DFT results

According to RPBE at r²SCAN's lattice, substitutional S adjacent to substitutional Se in diamond cubic silicon [Fd3̄m] (defect charge +1, point group C3v) has a mean S–Si distance over 3 neighbors of the defect S atom in a 64-site cell with one k-point of 2.294 angstrom.